With r2SCAN+rVV10, we obtain for LiTi3S6 (space group P-3m1) (remark: doubtful) a density of states within about 0.4 eV of the Fermi level of 0.332 states/eV per atom.